crystal & symmetry & case & theory & remark & result & experimental value \\
\hline
GeSi$_3$ & P2/m & under uniaxial strain of +1% in the [100] direction, other dimensions fixed & GFN1-xTB (tight binding) & - & minimum optical phonon frequency ω$_{min}$ at the Γ point (imaginary modes negative) 69.23 cm^-1 & - \\
2H-germanium & - & - & PW91 & - & minimum optical phonon frequency ω$_{min}$ at the Γ point (imaginary modes negative) 50.29 cm^-1 & - \\
Sr2MgWO6 & I4/m & at 10 GPa & PBE & doubtful & minimum optical phonon frequency ω$_{min}$ at the Γ point (imaginary modes negative) 44.18 cm^-1 & - \\
Cu$_6$PbSb & P4/mmm & - & MACE-MPA-0 (machine-learned potential) & - & minimum optical phonon frequency ω$_{min}$ at the Γ point (imaginary modes negative) 38.74 cm^-1 & - \\
Ga$_4$Sb$_3$N & P$\bar{4}$3m & - & PBEsol & - & minimum optical phonon frequency ω$_{min}$ at the Γ point (imaginary modes negative) 42.44 cm^-1 & - \\
RbSnF$_3$ & Pm$\bar{3}$m & - & SevenNet-l3i5 (machine-learned potential) & - & minimum optical phonon frequency ω$_{min}$ at the Γ point (imaginary modes negative) -116.7 cm^-1 & - \\
VNiSi & F$\bar{4}$3m & - & PBEsol & - & minimum optical phonon frequency ω$_{min}$ at the Γ point (imaginary modes negative) 281.3 cm^-1 & - \\
GaAl2As3 & Imm2 & at 4.5 GPa & PBEsol & - & minimum optical phonon frequency ω$_{min}$ at the Γ point (imaginary modes negative) 74.07 cm^-1; average high-frequency dielectric constant 10.26; n$_{avg}$ (long-wavelength limit, mean over directions) 3.204 & - \\
wurtzite cadmium(II) selenide & P6$_3$mc & under uniaxial strain of +3% in the [0001] direction, other dimensions fixed & PBE+D3 & - & minimum optical phonon frequency ω$_{min}$ at the Γ point (imaginary modes negative) 29.37 cm^-1 & - \\
yttrium orthoniobate & P2/c & -2% biaxial strain parallel to (010) & PBEsol & - & minimum optical phonon frequency ω$_{min}$ at the Γ point (imaginary modes negative) 144.2 cm^-1; average high-frequency dielectric constant 5.001; n$_{avg}$ (long-wavelength limit, mean over directions) 2.236 & - \\
CdZn3O4 & P3m1 & +4.5% uniaxial strain along [0001] & PBEsol & - & minimum optical phonon frequency ω$_{min}$ at the Γ point (imaginary modes negative) 47.25 cm^-1 & - \\
rutile titanium(IV) oxide & P4$_2$/mnm & under uniaxial strain of +2% in the [100] direction, other dimensions fixed & PBEsol & - & minimum optical phonon frequency ω$_{min}$ at the Γ point (imaginary modes negative) -57.65 cm^-1; average high-frequency dielectric constant 7.941; n$_{avg}$ (long-wavelength limit, mean over directions) 2.818 & unstrained TiO2 (rutile, P42/mnm): electronic permittivity 7.37 (weighted mean over directions), refractive index 2.903 (at 589 nm, higher of two principal indices) \\
CuGaSTe & R3m & -1% strain applied along the [0001] axis & PBEsol & - & minimum optical phonon frequency ω$_{min}$ at the Γ point (imaginary modes negative) 44.63 cm^-1 & - \\
Ti$_2$Mo$_4$Co$_7$ & R3m & - & MACE-MPA-0 (machine-learned potential) & - & minimum optical phonon frequency ω$_{min}$ at the Γ point (imaginary modes negative) 77.63 cm^-1 & - \\
RhCo & P$\bar{6}$m2 & -1.2% biaxial strain parallel to (10$\bar{1}$0) & PBEsol & - & minimum optical phonon frequency ω$_{min}$ at the Γ point (imaginary modes negative) 166.1 cm^-1 & - \\
B2 TiRu & Pm-3m & +3% uniaxial strain along [001] & PBE & - & minimum optical phonon frequency ω$_{min}$ at the Γ point (imaginary modes negative) 208.0 cm^-1 & - \\
PbAs$_2$Nb$_2$O$_9$ & I4/mmm & - & MACE-MPA-0+D3(BJ) (machine-learned potential) & - & minimum optical phonon frequency ω$_{min}$ at the Γ point (imaginary modes negative) -251.9 cm^-1 & - \\
tetragonal silver monoiodide & P4/nmm & +3% biaxial strain parallel to (001) & GFN1-xTB (tight binding) & doubtful: it relaxed to a cell whose proportions differ from the given one's by over 8% & minimum optical phonon frequency ω$_{min}$ at the Γ point (imaginary modes negative) -36.30 cm^-1 & - \\
RbPb$_2$PBr$_2$ & P$\bar{6}$m2 & - & PBE & - & minimum optical phonon frequency ω$_{min}$ at the Γ point (imaginary modes negative) 31.34 cm^-1 & - \\
CdHgZn$_2$S$_4$ & P3m1 & -1.2% biaxial strain parallel to (0001) & PBEsol & - & minimum optical phonon frequency ω$_{min}$ at the Γ point (imaginary modes negative) 27.96 cm^-1 & - \\
Sc$_3$LaO$_6$ & R3 & - & RPBE & - & minimum optical phonon frequency ω$_{min}$ at the Γ point (imaginary modes negative) 109.8 cm^-1 & - \\
GeGa$_2$Te$_4$ & I$\bar{4}$m2 & - & LDA & - & minimum optical phonon frequency ω$_{min}$ at the Γ point (imaginary modes negative) -43.79 cm^-1 & - \\
Ga$_2$SeS & R3m & - & PET-MAD-S 1.6+D3(BJ) (machine-learned potential) & - & minimum optical phonon frequency ω$_{min}$ at the Γ point (imaginary modes negative) 65.28 cm^-1 & - \\
sulvanite-type copper tantalum selenide & - & under uniaxial strain of +2.4% in the [111] direction, other dimensions fixed & r2SCAN+D3(BJ) & - & minimum optical phonon frequency ω$_{min}$ at the Γ point (imaginary modes negative) 74.44 cm^-1; average high-frequency dielectric constant 6.649; n$_{avg}$ (long-wavelength limit, mean over directions) 2.579; refractive index difference n$_e$ − n$_o$ 0.019 & - \\
GeSi$_5$ & P3m1 & under 3 GPa pressure & r2SCAN & - & minimum optical phonon frequency ω$_{min}$ at the Γ point (imaginary modes negative) 87.50 cm^-1 & - \\
C15 HfW$_2$ & - & - & LDA & - & minimum optical phonon frequency ω$_{min}$ at the Γ point (imaginary modes negative) 132.1 cm^-1 & - \\
InAl3 & Cmmm & - & PET-OMat-S (machine-learned potential) & doubtful: it relaxed to a cell whose proportions differ from the given one's by over 8% & minimum optical phonon frequency ω$_{min}$ at the Γ point (imaginary modes negative) 53.11 cm^-1 & - \\
Ba$_3$TaTi$_2$O$_9$ & P4/mmm & - & MACE-MPA-0 (machine-learned potential) & - & minimum optical phonon frequency ω$_{min}$ at the Γ point (imaginary modes negative) -70.30 cm^-1 & - \\
InGa$_3$N$_4$ & Pm & -2% strain applied along the [010] axis & PBE & - & minimum optical phonon frequency ω$_{min}$ at the Γ point (imaginary modes negative) 100.1 cm^-1 & - \\
LaYO3 & P3m1 & - & PBEsol & - & minimum optical phonon frequency ω$_{min}$ at the Γ point (imaginary modes negative) 119.6 cm^-1; average high-frequency dielectric constant 4.713; n$_{avg}$ (long-wavelength limit, mean over directions) 2.171; refractive index difference n$_e$ − n$_o$ -0.039 & - \\
TiWO$_5$ & Amm2 & - & CHGNet 0.3.0 (machine-learned potential) & - & minimum optical phonon frequency ω$_{min}$ at the Γ point (imaginary modes negative) -417.6 cm^-1 & - \\
hafnium dioxide & P4$_2$/nmc & -1% strain applied along the [001] axis & PBE & - & minimum optical phonon frequency ω$_{min}$ at the Γ point (imaginary modes negative) 52.70 cm^-1; average high-frequency dielectric constant 5.045 & unstrained HfO2 (phase not stated): electronic permittivity 4 (from refractive index squared) \\